First-principles data

At the ωB97M-V//ωB97X-D3(BJ) level, the reaction of gaseous SiH(N(CH3)2)3 with AlCl3 to give SiCl(N(CH3)2)3 and AlHCl2 (remark: not checked against measurements) shows a ΔrH(298 K) of 23.6 kJ/mol, a free enthalpy of reaction ΔrG at 100 °C and 1 bar of 19.3 kJ/mol, a free enthalpy of reaction ΔrG at 200 °C and 1 bar of 18.2 kJ/mol, a free enthalpy of reaction ΔrG at 300 °C and 1 bar of 17.0 kJ/mol and a free enthalpy of reaction ΔrG at 400 °C and 1 bar of 15.9 kJ/mol.
At the PW6B95-D3(BJ)//ωB97X-D3(BJ) level, the gas-phase oxidative addition RhH(CO)3 + H2S → RhH2(SH)(CO)3 (remark: the same calculation in ωB97M-V missed its lab check on transition metals' reaction enthalpies; the path may end in a higher isomer of the product) shows a ΔrH(298 K) of 1.5 kJ/mol.
According to ωB97M-V//ωB97X-D3(BJ), the addition WO2Cl2(g) + HF(g) → WO(OH)Cl2F(g) (remark: not checked against measurements) has a ΔrH(298 K) of -67.0 kJ/mol, a free enthalpy of reaction ΔrG at 100 °C and 1 bar of -16.3 kJ/mol, a free enthalpy of reaction ΔrG at 200 °C and 1 bar of -2.5 kJ/mol, a free enthalpy of reaction ΔrG at 300 °C and 1 bar of 11.2 kJ/mol and a free enthalpy of reaction ΔrG at 400 °C and 1 bar of 24.7 kJ/mol.
At the PBE0-D3(BJ)//ωB97X-D3(BJ) level, SiBr4 + SiHCl3 → SiBr3SiCl3 + HBr (silylation, gas phase) (remark: not checked against measurements) shows a ΔrH(298 K) of 65.5 kJ/mol.
According to CCSD(T)//ωB97X-D3(BJ), the gas-phase silylation Ti(N(CH3)2)2Cl2 + Si2H6 → Ti(N(CH3)2)(SiH3)Cl2 + SiH3N(CH3)2 (remark: not checked against measurements) has a ΔrH(298 K) of 72.0 kJ/mol.
At the r2SCAN-D4//ωB97X-D3(BJ) level, the gas-phase reaction Rh(NH2)2Cl + NH3 → Rh(NH2)3 + HCl (remark: the same calculation in ωB97M-V missed its lab check on transition metals' reaction enthalpies) shows a ΔrH(298 K) of 51.9 kJ/mol.
According to PW6B95-D3(BJ)//ωB97X-D3(BJ), the gas-phase reaction TaH2I3 + H2 → TaH3I2 + HI (remark: the same calculation in ωB97M-V missed its lab check on transition metals' reaction enthalpies) has a ΔrH(298 K) of 151.4 kJ/mol.
According to r2SCAN-D4//ωB97X-D3(BJ), the gas-phase silylation NbH3Cp2 + Si2H6 → NbH2(SiH3)Cp2 + SiH4 (remark: not checked against measurements) has a ΔrH(298 K) of -38.0 kJ/mol.
According to ωB97M-V//ωB97X-D3(BJ), the gas-phase ligand exchange ScCp2Cl + GeH4 → ScHCp2 + GeH3Cl (remark: not checked against measurements) has a ΔrH(298 K) of 147.6 kJ/mol, a free enthalpy of reaction ΔrG at 100 °C and 1 bar of 142.8 kJ/mol, a free enthalpy of reaction ΔrG at 200 °C and 1 bar of 141.2 kJ/mol, a free enthalpy of reaction ΔrG at 300 °C and 1 bar of 139.6 kJ/mol and a free enthalpy of reaction ΔrG at 400 °C and 1 bar of 137.9 kJ/mol.
According to r2SCAN-D4//ωB97X-D3(BJ), the gas-phase ligand exchange MoCl5 + Al(C2H5)3 → Mo(C2H5)Cl4 + Al(C2H5)2Cl (remark: not checked against measurements) has a ΔrH(298 K) of -105.6 kJ/mol.
According to PW6B95-D3(BJ)//ωB97X-D3(BJ), the gas-phase ligand exchange SiH(N(CH3)2)3 + AlCl3 → SiHCl(N(CH3)2)2 + Al(N(CH3)2)Cl2 (remark: not checked against measurements) has a ΔrH(298 K) of 5.5 kJ/mol.
At the ωB97M-V//ωB97X-D3(BJ) level, the gas-phase ligand exchange Ta(CH3)2Cl3 + Al(CH3)3 → Ta(CH3)3Cl2 + Al(CH3)2Cl (remark: not checked against measurements) shows a ΔrH(298 K) of -20.6 kJ/mol, a free enthalpy of reaction ΔrG at 100 °C and 1 bar of -21.4 kJ/mol, a free enthalpy of reaction ΔrG at 200 °C and 1 bar of -21.5 kJ/mol, a free enthalpy of reaction ΔrG at 300 °C and 1 bar of -21.6 kJ/mol and a free enthalpy of reaction ΔrG at 400 °C and 1 bar of -21.6 kJ/mol.
According to CCSD(T)//ωB97X-D3(BJ), the formation of MoH(CH3O)I4 from MoI4 and CH3OH by gas-phase oxidative addition (remark: the same calculation in ωB97M-V missed its lab check on transition metals' reaction enthalpies) has a ΔrH(298 K) of 60.1 kJ/mol.
According to r2SCAN-D4//ωB97X-D3(BJ), the gas-phase protolysis Al(CH3CH(CH3)O)(CH3)2 + HBr → Al(CH3CH(CH3)O)(CH3)Br + CH4 has a ΔrH(298 K) of -171.1 kJ/mol.
According to CCSD(T)//ωB97X-D3(BJ), the gas-phase reaction Ti(CH3)Cl3 + H2O2 → Ti(OOH)Cl3 + CH4 (remark: the same calculation in ωB97M-V missed its lab check on transition metals' reaction enthalpies) has a ΔrH(298 K) of -168.6 kJ/mol.
According to PBE0-D3(BJ)//ωB97X-D3(BJ), the formation of RhH2Br(CO)3 from RhH(CO)3 and HBr by gas-phase oxidative addition (remark: the same calculation in ωB97M-V missed its lab check on transition metals' reaction enthalpies) has a ΔrH(298 K) of -55.9 kJ/mol.